Compound, Space group, Case, Functional, Remark, Substitution energy [eV]
cubic Laves phase TaCo2, -, "W(Co), on 1 of 16 sublattice sites", PBEsol, -, 0.67
CeMo2CSi2, P4/mmm, "As(Si), on 1 of 8 sublattice sites", PBEsol, -, 0.16
AgNCO, P2_1/m, "Bi(C), on 1 of 8 sublattice sites", LDA, doubtful: it includes the strain energy of another functional's geometry, 3.35
Ti2ZnN, P63/mmc, "Sb substituting for Zn, 1 in 8", LDA, doubtful: it includes the strain energy of another functional's geometry, -1.52
CaZn2Sb2, Amm2, "P(Sb) (8-fold site), on 1 of 12 sublattice sites", r2SCAN, -, -0.22
Ca2LaIn9, P4/mmm, "Hg substituting for In (site 4 of 4), 1 in 18", vdW-DF-C09, doubtful: it includes the strain energy of another functional's geometry, -0.52
Sr3PtSn3, P-1, "Al(Sn) (next to 1 Pt and 1 Sn), on 1 of 12 sublattice sites", optB88-vdW, doubtful: it includes the strain energy of another functional's geometry, 0.63
Fr2ThAt6, Fm-3m, "Se(At), on 1 of 24 sublattice sites", r2SCAN, -, 1.93
Mg2SnZnO4, Pm, "Bi(Sn), on 1 of 4 sublattice sites", optB88-vdW, doubtful: it includes the strain energy of another functional's geometry, 1.35
CsCu4S3, P4/mmm, "Mn(Cu), on 1 of 16 sublattice sites", SOGGA, doubtful: it includes the strain energy of another functional's geometry, -0.52
Bi10Se3, R-3m, "Te substituting for Se (3-fold site), 1 in 12", vdW-DF2, doubtful: it includes the strain energy of another functional's geometry, 0.24
YAlO3 perovskite, -, "Co(Al), on 1 of 8 sublattice sites", HSE06, doubtful: two programs disagree under PBEsol, 4.99
Si, Ia-3, "Rh(Si), on 1 of 64 sublattice sites", SevenNet-l3i5 (machine-learned potential), -, -1.29
CuCr2Te4, I4_1/amd, "Ga(Cu), on 1 of 4 sublattice sites", SevenNet-0 (machine-learned potential), -, 0.03
Y2Pd5Cu5, Pmmm, "Pt substituting for Pd (next to 4 Cu, 5 Pd and 3 Y), 1 in 10", r2SCAN, -, -0.39
Hf2STe3, Pm, "As substituting for Te (site 2 of 3), 1 in 12", HSE06+D3(BJ), -, 1.16
Ba2YPd3Sb4, C222, "Pb substituting for Sb (site 2 of 3), 1 in 12", HSE06, -, 0.58
TaWReS6, -, "Cl(S) (next to 1 Re and 2 W) in a sheet, on 1 of 30 sublattice sites", TM, doubtful: it includes the strain energy of another functional's geometry, 1.32
AlB2-type ZrB2, P6/mmm, "Ru substituting for Zr, 1 in 8", r2SCAN, -, 4.16
Ru6CoAg, P4/mmm, "Pd(Co), on 1 of 4 sublattice sites", r2SCAN, -, 0.23
Cd2HgSeTe2, Cmc2_1, "P(Se), on 1 of 6 sublattice sites", PET-OMat-S (machine-learned potential), -, 1.17
L12 PdCu3, Pm-3m, "Ir(Cu), on 1 of 24 sublattice sites", r2SCAN+D3(BJ)-ATM, -, 0.96
CdAl4As4Se, R3m, "S(As) (site 1 of 4), on 1 of 16 sublattice sites", PET-OMat-S (machine-learned potential), -, -0.32
Ti5Ge3N, P6_3/mcm, "C(N), on 1 of 4 sublattice sites", SevenNet-l3i5 (machine-learned potential), -, 1.77